Within LAK on r2SCAN geometries, an O atom (bonded to 2 In and 2 Zn; 3.09 Å from the defect) at an O vacancy (charge 0; the missing O was bonded to 2 In and 1 Ga; nearest metals Ga at 1.5 Å, In at 1.8 Å, In at 2.4 Å, Zn at 3.2 Å and Zn at 3.2 Å) in non-crystalline InGaZnO4 formed by cooling at 3 kelvin per picosecond (remark: such values missed their lab check; a learned potential made the glass) is found to have a quadrupole coupling C_Q of ¹⁷O of 2.32 MHz.